| Formula | Symmetry | Theory | Absorption of a small sphere in water (400 to 700 nm) [μm²/μm³] | Absorption of a small sphere in water (700 to 1350 nm) [μm²/μm³] |
|---|---|---|---|---|
| Ge4Ir2Sr3 | C2/m | DFT-r2SCAN | 17 | 6.7 |
| orthorhombic PdSe2 | Pbca | r²SCAN+rVV10 | 13 | 1.9 |
| Au4Mg6Sr | P-6m2 | DFT-r2SCAN | 22 | 3.2 |
| Co3RuSc2 | P6_3/mmc | DFT-r2SCAN | 12 | 3.9 |